Computed values

transition-state theory on r2SCAN+rVV10 predicts that the reaction Si-O + NH3 → Si-NH2 + H-O of one molecule with one Si-O bond in Zn2SiO4 (amorphous) (one reaction site chosen for a low transition state: 1.63 Å bond, attacked Si 4-fold coordinated by O, leaving O linked to 1 Si and 2 Zn, making angles of 112° and 141° with the bond) (remark: not checked against measurements; a learned potential made the glass; other bonds change too; may be several orders of magnitude too high; the search is unsure in glasses with a metal; rough, as the saddle's unstable mode wasn't resolved; the attacked bond doesn't fully break; includes a lasting rearrangement of the glass; no tunnelling or back reaction) has a log10 of the reaction rate per bond in s⁻¹ at 25 °C, in equilibrium with the gas at 1 bar of -10.3.